crystal, symmetry, theory, permittivity at 633 nm (ε1), permittivity at 633 nm (ε2)
Ti4WAu3, P4/mmm, r2SCAN, 1.5, 23
MnNi6Al, P4/mmm, r2SCAN, -0.65, 33
HfZrMnCo, F-43m, r2SCAN, 5.2, 20
titanium niobium boride TiNbB4, P6/mmm, r2SCAN, -5.6, 16
intermetallic Ag8Zn3Al2, C2/m, r2SCAN, -14, 15
intermetallic CaZn11, I41/amd, r2SCAN, -16, 49
intermetallic ZrRuPtIn, F-43m, r2SCAN, 8.6, 23
intermetallic HfZr6In5, P2/m, r2SCAN, 0.30, 19
intermetallic CaMg4Ga2, Cmmm, r2SCAN, -12, 22
strontium copper antimonide SrCu2Sb2, C2/m, r2SCAN, 8.6, 20
intermetallic VCrMnGa, F-43m, r2SCAN, 8.4, 20
TaVW3, Cmcm, r2SCAN, -1.9, 25
yttrium scandium arsenide Y2ScAs2, P4/mbm, r2SCAN, 8.5, 13
intermetallic Mg2PtCu3, R-3m, r2SCAN, -14, 12
intermetallic Ca5Pd4Au, P4/mmm, r2SCAN, -9.9, 6.5
intermetallic Hf6RuBi2, P-62m, r2SCAN, 2.7, 22